First-principles data

1. o-HfO₂ [Pca2₁, No. 29], Hf vacancy, charge -3, spin 1/2, about C1 symmetry, nucleus: O with 4 Hf at 2.16 to 2.27 Å and 1 O at 2.20 Å, 2.2 Å from the atom with the most spin: HSE06 (remark: this charge is never the stable one; the electron may be partly the host's own) site-projected net spin of p character (PAW sphere) 0.151 electrons
2. θ-Al2O3 [C2/m], N on O's site, charge 0, spin 1/2, on the O site with 3 Al at a mean 1.79 Å, about Cs symmetry, nucleus: O with 3 Al at 1.76 to 1.88 Å, 2.61 Å from the atom with the most spin: HSE06 site-projected net spin of p character (PAW sphere) 0.045 electrons
3. sinoite (Si₂N₂O), oxygen divacancy, charge -1, spin 1/2, about Cs symmetry, nucleus: N with 3 Si at 1.72 to 1.80 Å, 4.36 Å from the atom with the most spin, mean of 2 alike: HSE06 site-projected net spin of p character (PAW sphere) 0.011 electrons
4. beta-Si₃N₄, Mn atom occupying a Si lattice site, charge 0, spin 3/2, about Cs symmetry, nucleus: N with 2 Si at 1.69 to 1.72 Å and 1 Mn at 1.85 Å, 1.85 Å from the atom with the most spin, mean of 2 alike: HSE06 site-projected net spin of p character (PAW sphere) 0.019 electrons
5. monoclinic Ga₂O₃, O vacancy, charge +1, spin 1/2, on the O site with 3 Ga at a mean 1.91 Å, about Cs symmetry, nucleus: O with 3 Ga at 1.84 to 1.96 Å, 3.55 Å from the atom with the most spin, mean of 2 alike: HSE06 (remark: this charge is never the stable one) site-projected net spin of p character (PAW sphere) 0.008 electrons
6. ordered Hf₀.₅Zr₀.₅O₂ [Pc, No. 7], hafnium–oxygen divacancy, polar orthorhombic phase, Hf and Zr in alternate (001) planes, charge -1, spin 1/2, on the O site with 2 Hf and 1 Zr at a mean 2.11 Å, about C1 symmetry, nucleus: O with 2 Zr at 2.10 Å, 1 O at 2.22 Å and 1 Hf at 2.70 Å, with the most spin: HSE06 (remark: this charge is never the stable one) site-projected net spin of p character (PAW sphere) 0.574 electrons
7. α-quartz SiO₂ [P3₂21, No. 154], Zn atom occupying a Si lattice site, charge -1, spin 1/2, about C2 symmetry, nucleus: O with 2 Si at 1.60 to 1.62 Å, 2.59 Å from the atom with the most spin, mean of 2 alike: HSE06 site-projected net spin of p character (PAW sphere) 0.009 electrons
8. anatase TiO₂, N atom occupying an O lattice site, charge +2, spin 1/2, about Cs symmetry, nucleus: O with 1 N at 1.37 Å and 2 Ti at 1.96 to 2.09 Å, 1.37 Å from the atom with the most spin: HSE06 (remark: this charge is never the stable one) site-projected net spin of p character (PAW sphere) 0.215 electrons
9. InGaZnO₄ [P2/m, No. 10], Zn vacancy, Ga and Zn ordered in rows, charge +1, spin 1/2, about C1 symmetry, nucleus: O with 1 O at 1.32 Å and 1 In at 2.37 Å, part of the defect and with the most spin: HSE06 (remark: the state is in doubt) site-projected net spin of p character (PAW sphere) 0.479 electrons
10. ZnO, F atom occupying an O lattice site neighboring a Zn vacancy, charge 0, spin 1/2, about C1 symmetry, nucleus: O with 3 Zn at 2.00 to 2.01 Å, with the most spin: HSE06 site-projected net spin of p character (PAW sphere) 0.678 electrons
11. GaN, Ge atom occupying a N lattice site, charge +2, spin 3/2, about C3v symmetry, nucleus: N with 4 Ga at 1.90 to 1.97 Å, 3.2 Å from the atom with the most spin, mean of 3 alike: HSE06 site-projected net spin of p character (PAW sphere) 0.061 electrons